1. Ba2Mg2Sb3 (space group C2/m), +0.5% uniaxial strain along [001]: r2SCAN (remark: doubtful) electron effective mass m* 0.47 m₀
2. Sr2Ca2SiGe (space group Imma), +3% biaxial strain in the (001) plane: PBEsol electron effective mass m* 0.28 m₀